Simulation summary

Task: estimate the r2SCAN+D3(BJ) result for Cd5HgO6 (C2/m).
Answer: energy of mixing from HgO and CdO in the C2/c structure 23.68 meV/atom

Task: estimate the PBEsol+D3 result for CdHg5O6 (P-1) (remark: doubtful: it includes the strain energy of another functional's geometry).
Answer: energy of mixing from HgO and CdO in the C2/c structure -6.918 meV/atom